Simulation summary

We ran HSE06 on N on O's site next to N on O's site in rhombohedral LaAlO3 (space group R-3c) and found that its metastable transition level above valence band (0/-1) is 2.71 eV, its metastable transition level below conduction band (0/-1) is 2.76 eV, its metastable transition level above valence band (-1/-2) is 2.45 eV and its metastable transition level below conduction band (-1/-2) is 3.01 eV.